Simulation summary

## free-standing (111) slab of polar orthorhombic (Pca21) Hf0.5Zr0.5O2 with 6 cation layers, polar axis c, Hf and Zr in alternate planes, with 1 × (OH⁻ added on the positive face and H⁺ added on the negative face), doped with 2 Y for Hf and 1 O vacancy per 45 Å² cell, dopants in the middle layers
one-shot HSE06 on r2SCAN+rVV10 orbitals and geometries results
remark: not checked against measurements; the doped film is only metastable
solution energy relative to bixbyite Y2O3 and monoclinic HfO2: 0.298 eV per Y

## m-ZrO2 (-111) slab in vacuum (P21/c, 6 cation layers), (2×1) slab cell, clean, 2 Y-for-Zr substitution and 1 V_O per 89 Å² surface unit cell, dopants at the slab centre
one-shot HSE06 on r2SCAN+rVV10 orbitals and geometries results
remark: not checked against measurements
solution energy relative to bixbyite Y2O3 and monoclinic ZrO2: 0.666 eV per Y

## a free-standing (110) film of 6 cation layers cut from rutile (P42/mnm) TiO2, 2×1 cell, bare, doped with 2 Y for Ti and 1 O vacancy per 38 Å² cell, dopants in the second cation layer
r2SCAN on r2SCAN+rVV10 geometries results
remark: not checked against measurements
solution energy (taking up bixbyite Y2O3 and giving off rutile TiO2): 0.562 eV per Y
doping-induced change in the vacuum level difference (dopant-side surface minus opposite surface): 0.25 eV

## free-standing wz-GaN(10-10) (bulk space group P6_3mc, thickness of 6 cation layers), 2×1, bare, 1 Y for Ga per cell (33 Å²), dopants in the middle layers of the film
r2SCAN on r2SCAN+rVV10 geometries results
remark: not checked against measurements
solution energy (taking up rock-salt YN and giving off wurtzite GaN): 1.449 eV per Y
absolute change in vacuum-level offset upon doping: 0.20 eV

## free-standing 6-cation-layer (0001) slab of hexagonal P-3m1 La2O3, indexed on a 3.9 × 3.9 × 6.1 Å cell, 2×2 supercell, clean, 1 Y substituting for La per 53 Å² cell in the second cation layer
one-shot HSE06 on r2SCAN+rVV10 orbitals and geometries results
remark: not checked against measurements
solution energy (taking up bixbyite Y2O3 and giving off hexagonal La2O3): 0.321 eV per Y